Calculations on the gas-phase dissociation Mg(NMe2)2⁻ → Mg(NMe2)⁻ + NMe2 with ωB97M-V//ωB97X-D3(BJ) (remark: not checked against measurements) yield a dissociation energy D_0 of 2.03 eV.
With HSE06 on r2SCAN+rVV10 geometries, we obtain for polar orthorhombic (Pca21) Hf0.5Zr0.5O2 with Ca on 6.25% of the cation sites and Nb on 12.5% of the cation sites (stress-free, one quasi-random Hf13Zr13Nb4Ca2O64 cell, uniform polarization reversal with the polar and spacer layers swapping roles) a calculated band gap (at the transition state) of 4.56 eV.
Calculations on an inhibitor layer of butyltrihydroxysilane (bound by Si(nBu)(OH)3 + NH2* → SiC4H11O3* + NH3) on amorphous Si3N4 with surface densities of 4.3 NH2 and 4.3 NH per nm² (1.16 nm² cell) with optB88-vdW//r2SCAN+rVV10 (remark: r2SCAN+rVV10 missed its lab check on layers' densities and losses; one patch of a glass that a learned potential made; the slab has a lower form) yield a stepwise reaction energy per added molecule for a coverage increase from 0 to 0.9 molecules/nm² of -1.74 eV, a stepwise reaction energy per added molecule for a coverage increase from 0.9 to 1.7 molecules/nm² of -1.78 eV, a stepwise reaction energy per added molecule for a coverage increase from 1.7 to 2.6 molecules/nm² of -1.61 eV, a stepwise reaction energy per added molecule for a coverage increase from 2.6 to 3.4 molecules/nm² of -1.49 eV and a stepwise reaction energy per added molecule for a coverage increase from 3.4 to 4.3 molecules/nm² of -1.02 eV.
Calculations on an adlayer of NO on Ni/Si-terminated NiSi(111) (1.16 nm² cell) with RPBE//rev-vdW-DF2 (remark: not checked against measurements; the surface itself rearranges; at best metastable in rev-vdW-DF2) yield a mean energy of adsorption per adsorbed species at 10.4 nm⁻² (more negative = stronger binding, zero = unbound) of -1.11 eV.
Calculations on an O atom (bonded to 4 In; 3.76 Å from the defect) at an O vacancy holding one H (charge -1; as H on metal; the missing O was bonded to 3 In; nearest metals In at 1.8 Å, In at 2.0 Å, In at 2.5 Å, Zn at 2.6 Å and In at 3.6 Å) in non-crystalline In–Ga–Zn oxide with [In]:[Ga]:[Zn] = 3:1:1 with r²SCAN (remark: not checked against measurements; a learned potential made the glass; metals trap two of the electrons, and in HSE06 such forms are almost never as stable as charge +1; without the cell's charged background, about 0.2 eV higher per unit of positive charge; with the core hole its sign may differ) yield an initial-state ΔBE(O 1s) vs. the O mean in the defect-free film of 0.30 eV and a defect-induced initial-state shift in the O 1s binding energy of the same atom of -0.20 eV.
With PBEsol, we obtain for O atoms randomly occupying interstitial sites in RuSi (space group Pm-3m) (6.1 per 100 lattice sites) a typical O–O nearest-neighbor distance of 2.89 Å, a typical distance d(O–Ru) to the closest Ru atom of 2.06 Å, a typical distance d(O–Si) to the closest Si atom of 1.75 Å, a typical Ru–Ru nearest-neighbor distance of 2.86 Å, a typical distance d(Ru–Si) to the closest Si atom of 2.42 Å and a typical Si–Si nearest-neighbor distance of 2.85 Å.
With optB88-vdW//r2SCAN+rVV10, we obtain for the reaction O-H* + MoCl5 → O-MoCl4* + HCl at a full inhibitor layer of benzenethiol (bound by PhSH + OH* → C6H5S* + H2O; 2.7 per nm²) on amorphous Al2O3 with 7.2 OH per nm² (1.11 nm² cell) (remark: not checked against measurements; one patch of a glass that a learned potential made; the separated products may be too high; the slab has a lower form) a reaction energy from the separated reactants to the separated products of -1.05 eV.
With r2SCAN+rVV10, we obtain for a polar o-phase (Pca21) ZrO2 (001) film with 6 layers of metal ions and vacuum on both sides (polar axis c, 1×2 cell, with 3 × (OH⁻ added on the positive face and H⁺ added on the negative face) per 53 Å² cell) (remark: not checked against measurements; sensitive to the arrangement of H) a ΔE_vac (P+ surface minus P− surface) of 0.51 eV.